Fe₂Sr₂O₅ (space group Fmmm) was studied in r2SCAN+U, where its compression modulus equals 122 GPa.